First-principles data

monoclinic Ag3RuCl2F6 (C2/m) by HSE06 hybrid DFT -> theoretical electronic band gap 0.97 eV
3C-AlN by HSE06 hybrid DFT -> theoretical electronic band gap 4.55 eV [observed: band gap 5.34 eV (zinc blende, indirect)]
hexagonal NdGdH2Cl4 (P-6m2) by HSE06 hybrid DFT (remark: 4f levels left out) -> theoretical electronic band gap 5.22 eV
Na4CrRh3S8 (R-3m) by HSE06 hybrid DFT -> theoretical electronic band gap 2.18 eV
Sr5V3O12Br (P63/m) by HSE06 hybrid DFT -> theoretical electronic band gap 5.27 eV
triclinic C10H8N2OS2 (P-1) by HSE06 hybrid DFT -> theoretical electronic band gap 3.38 eV
MnPaSi2O8 (I-4m2) by HSE06 hybrid DFT -> theoretical electronic band gap 0.88 eV
tetragonal CuMg7O8 (P4/mmm) by r2SCAN meta-GGA -> theoretical electronic band gap 0.00 eV
rhombohedral K3Mn2Br8 (R-3m) by HSE06 hybrid DFT -> theoretical electronic band gap 0.00 eV
triclinic C12H6F2N2O2 (P-1) by r²SCAN+rVV10 -> theoretical electronic band gap 3.08 eV
rhombohedral MnOF (R-3m) by HSE06 hybrid DFT -> theoretical electronic band gap 2.32 eV
CaMg6MnO8 (P4/mmm) by HSE06 hybrid DFT -> theoretical electronic band gap 3.94 eV